{"formula": "product complex of the gas-phase ligand exchange Ti(N(CH3)2)2Cl2 + Zn(C2H5)2 → Ti(N(CH3)2)2(C2H5)Cl + Zn(C2H5)Cl", "case": "singlet", "xc": "ωB97M-V//ωB97X-D3(BJ)", "remark": "not checked against measurements", "ΔH(298 K) relative to separated reactants [kJ mol⁻¹]": -54.0}
{"formula": "reactant complex of the gas-phase oxidative addition CuCp + CH3OH → CuH(CH3O)Cp", "case": "singlet", "xc": "PW6B95-D3(BJ)//ωB97X-D3(BJ)", "remark": "not checked against measurements", "ΔH(298 K) relative to separated reactants [kJ mol⁻¹]": -80.3}
{"formula": "reactant complex of the gas-phase insertion ScCp2Cl + SiH2 → Sc(SiH2Cl)Cp2", "case": "singlet", "xc": "PBE0-D3(BJ)//ωB97X-D3(BJ)", "remark": "not checked against measurements", "ΔH(298 K) relative to separated reactants [kJ mol⁻¹]": -128.4}
{"formula": "product complex of the gas-phase ligand exchange NiH(tmeda)Cl + AlH3 → NiH2(tmeda) + AlH2Cl", "case": "triplet; tmeda: tetramethylethylenediamine", "xc": "PBE0-D3(BJ)//ωB97X-D3(BJ) (ωB97X-V for some structures)", "remark": "not checked against measurements; a ground state's spin is unsure", "ΔH(298 K) relative to separated reactants [kJ mol⁻¹]": -163.3}
{"formula": "reactant complex of the gas-phase abstraction Rh(MeCp)(chd) + OH → Rh(cyclo[CH2CHCHCHCHCH])(MeCp) + H2O", "case": "doublet; chd: 1,3-cyclohexadiene", "xc": "r2SCAN-D4//ωB97X-D3(BJ)", "remark": "not checked against measurements", "ΔH(298 K) relative to separated reactants [kJ mol⁻¹]": -139.8}
{"formula": "reactant complex of the gas-phase ligand exchange Rh(EtCp)(cod) + AlH3 → RhH(cod) + AlH2(EtCp)", "case": "singlet; cod: 1,5-cyclooctadiene", "xc": "r2SCAN-D4//ωB97X-D3(BJ)", "remark": "not checked against measurements", "ΔH(298 K) relative to separated reactants [kJ mol⁻¹]": -51.8}
{"formula": "intermediate species in the vapor-phase ligand exchange of Ta(CH3)3Cl2 with Zn(C2H5)2 producing Ta(C2H5)(CH3)2Cl2 and Zn(C2H5)(CH3)", "case": "singlet, with both the old and the new bonds, off the path", "xc": "r2SCAN-D4//ωB97X-D3(BJ)", "remark": "not checked against measurements", "ΔH(298 K) relative to separated reactants [kJ mol⁻¹]": 17.7}
{"formula": "the product complex of the gas-phase protolysis MnCp2 + CH3C(O)OH → Mn(CH3C(O)O)Cp + CpH", "case": "sextet", "xc": "r2SCAN-D4//ωB97X-D3(BJ)", "remark": "not checked against measurements; a ground state's spin is unsure", "ΔH(298 K) relative to separated reactants [kJ mol⁻¹]": -75.7}
{"formula": "reactant complex of the gas-phase protolysis Al(CH3CH(CH3)O)(CH3)2 + CH3SH → Al(CH3S)(CH3)2 + CH3CH(CH3)OH", "case": "singlet", "xc": "PW6B95-D3(BJ)//ωB97X-D3(BJ)", "remark": "not checked against measurements", "ΔH(298 K) relative to separated reactants [kJ mol⁻¹]": -57.8}
{"formula": "the reactant complex of the gas-phase protolysis MoO2Br2 + CH3SH → MoO2(CH3S)Br + HBr", "case": "singlet", "xc": "PW6B95-D3(BJ)//ωB97X-D3(BJ)", "remark": "not checked against measurements", "ΔH(298 K) relative to separated reactants [kJ mol⁻¹]": -31.4}
{"formula": "complex of PtH(CH2CHCH2) with GeH3CH2CHCH2 formed when Pt(CH2CHCH2)2 and GeH4 exchange ligands in the gas phase", "case": "singlet", "xc": "r2SCAN-D4//ωB97X-D3(BJ)", "remark": "not checked against measurements", "ΔH(298 K) relative to separated reactants [kJ mol⁻¹]": -39.7}
{"formula": "the reactant complex of the gas-phase abstraction W(CH3)6 + NH2 → W(CH2)(CH3)5 + NH3", "case": "doublet", "xc": "r2SCAN-D4//ωB97X-D3(BJ)", "remark": "not checked against measurements", "ΔH(298 K) relative to separated reactants [kJ mol⁻¹]": -79.9}